Simulation summary

Ni5Cu7 (P3m1), +2.4% biaxial strain in the (0001) plane, other dimensions held / MEAM (force field) / strain energy 14.63 meV/atom / ⟨σ∥⟩ (tension positive) 7.963 GPa